Computed values

crystal & method & formation energy [eV/atom] & experiment \\
\hline
ReO3-type tungsten trioxide & DFT-r2SCAN & -2.28 & formation enthalpy = -843 kJ/mol (ReO3 type) \\